| crystal | space group | system | theory | remark | result |
|---|---|---|---|---|---|
| ZnAgMg2(110) surface | Fm-3m | film 11.7 angstroms in thickness | r2SCAN | doubtful | D(E) averaged from about 0.2 eV below to about 0.2 eV above EF 0.301 states/eV per atom |
| GdN | - | (001) film, about 12 Å thick | LDA | - | D(E) averaged from about 0.2 eV below to about 0.2 eV above EF 0.030 states/eV per atom; spin polarization around the Fermi energy 47.68 %; largest local magnetic moment (spin contribution) 6.810 Bohr magnetons |